{"formula": "tetragonal Nb2Pt", "sg": "I4/mcm", "xc": "hybrid DFT (HSE06)", "lowest optical phonon at the zone centre (negative if imaginary) [cm⁻¹]": 99.21}
{"formula": "tetragonal HfVN2", "sg": "I41/amd", "xc": "SevenNet-0 (machine-learned potential)", "remark": "not the ground state", "volume [Å³/atom]": 10.5}
{"formula": "orthorhombic Hg2Cd2SeTe3", "sg": "Fmm2", "xc": "mBJ", "calculated band gap [eV]": 0.75}
{"formula": "orthorhombic CsCuCdTe2", "sg": "Cmme", "xc": "PET-OMat-S (machine-learned potential)", "remark": "without LO-TO splitting", "highest zone-center phonon frequency [cm-1]": 257}